Computed values

compound & space group & case & functional & result \\
\hline
YMg4Pd & Pmma, orthorhombic & B interstitial (B(i)) & r²SCAN & Eb of one added B atom -0.82 eV; volume occupied by a single inserted B atom 6.2 Å3; total magnetic moment of the cell with one extra B atom relative to the pristine cell 0.00 μB \\
(2 0 -1) Ba3Zn2P4 surface & C2/m, monoclinic & - & r²SCAN & γ_surf 0.53 J m-2 \\